Computed values

crystal; symmetry; case; method; result; expt.
PrAlO3; R-3c; -; DFT (PBEsol); net spin moment 0.40 μ_B/atom; -
zinc-blende ZnSe; F-43m; -; HSE06 hybrid DFT; "calculated largest energy gap near the Fermi level 2.430 eV; calculated gap between the highest occupied and lowest unoccupied levels 2.430 eV"; band gap = 2.7 eV (zincblende, 298 K)
Al2Cu5; No. 166; -; MACE-MPA-0 (machine-learned potential); "polycrystalline shear modulus in the Voigt-Reuss-Hill approximation 45.02 GPa; VRH-averaged elastic modulus E 119.5 GPa; c11 177.6 GPa; c12 81.18 GPa; c13 72.74 GPa; c33 232.8 GPa"; -
Pb6S5Se; No. 164; nitrogen on the sulfur site (site 2 of 3), 1 in 15; r2SCAN meta-GGA; substitutional energy 3.96 eV; -